First-principles data

When Mg2Zn3Se4Te in Imm2 is calculated with DFT (PBEsol), the Debye temperature (elastic) is 241.3 K.